Computed values

Q: What does PBEsol+D3(BJ) give for GeO2 (space group C2/c) (+1% biaxial strain in the (001) plane) (remark: doubtful)?
A: The hole effective mass m_h* harmonically averaged over directions is 5.518 m_0.